Computed values

When a free-standing [100] NW (diameter 0.8 nm) of tetragonal W2N in I41/amd, No. 141 (18 atoms per repeat, as W12N6) is calculated with PBEsol on rescaled r²SCAN geometries (remark: partly reconstructed from the ideal cut), the Fermi-level DOS per atom is 0.897 states/(eV atom).
When GaSb (space group F-43m) doped with Se to 1.1×10²¹ cm⁻³ (6.25% substitution of Sb) (periodic array of neutral dopants, at the undoped r2SCAN+rVV10 lattice, no spin-orbit coupling) is calculated with HSE06 on r²SCAN geometries (remark: this method missed its lab check), the ΔE_BM (pristine host, rigid-band model, equal electron density) is 0.681 eV, the rigid-band conductivity effective mass of the pure host at the same free-electron density is 0.203 m_0 and the bare plasma frequency ω_p of the pristine host under rigid-band n-type doping to the same carrier density is 2.73 eV.
We ran HSE06 on interstitial hydrogen close to the interface of SiO2 with the (1-100) face of 4H-SiC (1.8 Å into the amorphous SiO2 from interface 2, bonded to 1 O at charge +1, bonded to 1 C at charge -1) (remark: one site in one model; the H stays a proton, with its electrons on the stack's own atoms; not converged with the cell's size; its depth differs with its charge; this method missed its lab check; includes rebonding) and found that its Franck–Condon level for 0 → -1 above the valence band top of 4H-SiC is 2.52 eV, its E_relax after vertical transition (0 → -1) is 1.57 eV and its ΔQ = (Σ m_i ΔR_i²)^½ between charge states 0 and -1 is 6.0 amu^½ Å.
When a single W adatom on Mo-substituted Ta(110) (Mo in 1/4 of the top layer) is calculated with transition-state theory on r²SCAN+rVV10 (remark: not checked against measurements; the added element's arrangement is assumed; the prefactor is assumed, and may be tenfold off), the rate per path of the adatom exchange mechanism with a surface-layer atom at 25 °C is 9.4e-21 s⁻¹, the rate per path of the adatom exchange mechanism with a surface-layer atom at 100 °C is 3e-14 s⁻¹, the rate per path of the adatom exchange mechanism with a surface-layer atom at 250 °C is 8e-07 s⁻¹ and the rate per path of the adatom exchange mechanism with a surface-layer atom at 400 °C is 0.010 s⁻¹.